Simulation summary

* BaAuZnIn(11-20) surface (space group No. 160), slab thickness = 4.5 Å: PBEsol work function 3.5 eV
* Ta5Nb4Ru (space group P4/mmm), (110) surface, 9.1 Å film: PBEsol work function 4.6 eV
* TaMo(110) surface (space group No. 99), slab thickness = 9.0 Å: HSE06 work function 4.7 eV
* LaIrPdGa2(100) surface (space group No. 129), slab thickness = 6.4 Å: PBEsol work function 3.9 eV
* Sc5Ir4Pd(110) surface (space group No. 123), slab thickness = 6.7 Å: LDA work function 3.9 eV
* WRu2(001) surface (space group No. 141), slab thickness = 11.7 Å: HSE06 work function 5.0 eV
* MgNb2Ir3(110) surface (space group No. 123), slab thickness = 8.2 Å: optB88-vdW work function 4.8 eV
* Y5CuIn4(110) surface (space group No. 123), slab thickness = 9.9 Å: PBEsol work function 3.5 eV
* VGaO3(010) surface (space group No. 63), slab thickness = 18.1 Å: optB88-vdW (remark: not the ground state) work function 3.7 eV
* YSc2CuAl3Ge2 (space group Amm2), (010) surface, 11.8 Å film: r²SCAN work function 3.5 eV
* SrMg2Zn2 (space group I4/mmm), (100) surface, 6.6 Å film: optB88-vdW work function 3.3 eV
* Co3Pt4Ni2, slab model of the (100) surface, slab thickness of about 8 Å, indexed in the ordered cell, Pt atoms nearest the surface replaced with Cu: r²SCAN work function 4.4 eV
* MgPtGa3(100) surface (space group No. 107), slab thickness = 3.8 Å: MS-B86bl (remark: doubtful) work function 3.5 eV
* Sr6RhGa2(10-10) surface (space group No. 189), slab thickness = 22.9 Å: HSE06 work function 2.4 eV
* Ca2RuZn6(0001) surface (space group No. 164), slab thickness = 11.6 Å: HISS work function 3.7 eV
* AuCu2Zn (space group I-4m2), (100) surface, 7.5 Å film: optB88-vdW work function 4.8 eV